Crystal  Symmetry  Case  Functional  Remark  Result
LiNiSi  Pnma  -  r2SCAN, for the best-conducting or the mean polarisation  above a zero of ε1 at 3.60 eV that is too damped to count  lowest plasmon resonance energy (max-conductivity or avg. polarization) 17.50 eV
ScGeO  P4/nmm  (100) surface  r²SCAN  -  specific surface energy 1.1 J/m²